Calculated properties

[HISS] alpha-aluminum(III) oxide, P(O) center, net magnetization 1 μB (q = +4), 0 μB (q = +3) (remark: it has rearranged away from the named sites; an unsure charge correction; such values missed their lab check): structural relaxation energy of the q = +4 state from the atomic positions of the q = +3 state = 1.81 eV, Huang–Rhys factor for lattice relaxation after the charge-state change +3 → +4, evaluated in charge state +4 = 35, effective phonon frequency ħΩ for charge state +4 in the +4/+3 configuration coordinate diagram = 46 meV, structural relaxation energy of the q = +3 state from the atomic positions of the q = +4 state = 1.89 eV, Huang–Rhys factor for lattice relaxation after the charge-state change +4 → +3, evaluated in charge state +3 = 32, effective phonon frequency ħΩ for charge state +3 in the +4/+3 configuration coordinate diagram = 53 meV
[HISS] quartz (silicon(IV) oxide) in P3221, Pb(Si) center, net magnetization 0 μB (q = 0), 1 μB (q = -1) (remark: such values missed their lab check): structural relaxation energy of the q = 0 state from the atomic positions of the q = -1 state = 1.75 eV, Huang–Rhys factor for lattice relaxation after the charge-state change -1 → 0, evaluated in charge state 0 = 81, effective phonon frequency ħΩ for charge state 0 in the 0/-1 configuration coordinate diagram = 18 meV, structural relaxation energy of the q = -1 state from the atomic positions of the q = 0 state = 1.48 eV, Huang–Rhys factor for lattice relaxation after the charge-state change 0 → -1, evaluated in charge state -1 = 57, effective phonon frequency ħΩ for charge state -1 in the 0/-1 configuration coordinate diagram = 21 meV
[r²SCAN] β-gallium sesquioxide in C2/m, W(Ga) center, on Ga bonded to 6 O at 2.00 Å on average, magnetization 2 μB per cell at charge +1 and 3 μB per cell at charge 0 (remark: one charge would lose its carrier to a band; such values missed their lab check): structural relaxation energy of the q = +1 state from the atomic positions of the q = 0 state = 0.85 eV, Huang–Rhys factor for lattice relaxation after the charge-state change 0 → +1, evaluated in charge state +1 = 15, effective phonon frequency ħΩ for charge state +1 in the +1/0 configuration coordinate diagram = 49 meV, effective phonon frequency ħΩ for charge state 0 in the +1/0 configuration coordinate diagram = 40 meV
[r²SCAN] monoclinic HfO2 in P21/c, vacancy of Hf, net spin 0 μB at charge -2 and 1 μB at charge -3, in a metastable form at charge -2 (remark: one charge is never the lowest (negative U); such values missed their lab check): structural relaxation energy of the q = -3 state from the atomic positions of the q = -2 state = 4.19 eV
[DD-r2SCAN] wurtzite GaN in P63mc, Na on Ga's site, net spin 2 μB at charge 0 and 1 μB at charge -1 (remark: such values missed their lab check): structural relaxation energy of the q = 0 state from the atomic positions of the q = -1 state = 0.54 eV, Huang–Rhys factor for lattice relaxation after the charge-state change -1 → 0, evaluated in charge state 0 = 13, effective phonon frequency ħΩ for charge state 0 in the 0/-1 configuration coordinate diagram = 34 meV, structural relaxation energy of the q = -1 state from the atomic positions of the q = 0 state = 0.63 eV, Huang–Rhys factor for lattice relaxation after the charge-state change 0 → -1, evaluated in charge state -1 = 14, effective phonon frequency ħΩ for charge state -1 in the 0/-1 configuration coordinate diagram = 38 meV
[HISS] wurtzite aluminium nitride, C(N) center, net magnetization 1 μB (q = 0), 0 μB (q = -1) (remark: this level is far from its measurements; such values missed their lab check): structural relaxation energy of the q = 0 state from the atomic positions of the q = -1 state = 0.85 eV, Huang–Rhys factor for lattice relaxation after the charge-state change -1 → 0, evaluated in charge state 0 = 12, effective phonon frequency ħΩ for charge state 0 in the 0/-1 configuration coordinate diagram = 65 meV, structural relaxation energy of the q = -1 state from the atomic positions of the q = 0 state = 0.91 eV, Huang–Rhys factor for lattice relaxation after the charge-state change 0 → -1, evaluated in charge state -1 = 12, effective phonon frequency ħΩ for charge state -1 in the 0/-1 configuration coordinate diagram = 71 meV
[HSE06] 4H-carborundum, F(C) center, k-type C site, M = 0 μB (q = +3), M = 1 μB (q = +2), metastable structure at q = +3 (remark: one charge is never the lowest (negative U); such values missed their lab check): structural relaxation energy of the q = +3 state from the atomic positions of the q = +2 state = 0.67 eV, Huang–Rhys factor for lattice relaxation after the charge-state change +2 → +3, evaluated in charge state +3 = 20, effective phonon frequency ħΩ for charge state +3 in the +3/+2 configuration coordinate diagram = 30 meV, structural relaxation energy of the q = +2 state from the atomic positions of the q = +3 state = 0.35 eV, Huang–Rhys factor for lattice relaxation after the charge-state change +3 → +2, evaluated in charge state +2 = 9.8, effective phonon frequency ħΩ for charge state +2 in the +3/+2 configuration coordinate diagram = 28 meV
[r²SCAN] zincblende SiGe in F-43m, B(i) center, atomically ordered alloy, net magnetization 1 μB/cell (q = 0), 0 μB/cell (q = -1), metastable structure at q = 0 (remark: one charge is never the lowest (negative U); from an extrapolated curve; such values missed their lab check): structural relaxation energy of the q = 0 state from the atomic positions of the q = -1 state = 0.23 eV, Huang–Rhys factor for lattice relaxation after the charge-state change -1 → 0, evaluated in charge state 0 = 21